1. B-doped zinc-blende AlN (20.8% of cations replaced), zero external stress, random alloy modelled by one Al$_{38}$B$_{10}$N$_{48}$ SQS: r2SCAN+rVV10 (remark: not checked against measurements) unit-cell parameter a 4.220 Å
2. layered hexagonal (held flat) GaN with Sc on 25% of the cation sites, clamped to the wurtzite phase's (0001) plane at -3% biaxial strain, one quasi-random Ga36Sc12N48 cell: DFT (LDA) (remark: not checked against measurements) unit-cell parameter a 3.142 Å, c-axis lattice constant 5.449 Å
3. layered hexagonal (held flat) GaN with Be on 2.08% of the cation sites and O on 2.08% of the anion sites, stress-free, one quasi-random Ga47BeN47O cell: DFT (PBEsol) (remark: not checked against measurements) unit-cell parameter a 3.295 Å, c-axis lattice constant 4.743 Å
4. Li$_2$CdSn (Fm-3m, No. 225): DFT (r2SCAN) (remark: the lattice has imaginary phonons at 295 K in one or more functionals) a-axis lattice constant 6.678 Å